Formula, Symmetry, System, Functional, Remark, Result
orthorhombic KGe2N3, Cmc2_1, gap: HSE06, the Bethe-Salpeter equation (on r²SCAN's bands), -, S_1 exciton binding energy (BSE) 0.160 eV; splitting between the lowest singlet and the first non-dark singlet 160 meV
triclinic Bi3PtGe6O18, P1, -, r2SCAN meta-GGA, the magnetic order is undecided, largest atom-resolved magnetic moment 0.45 μB; magnetization 0.03 T; E(lowest non-FM order) − E(FM) 0.0 meV per magnetic atom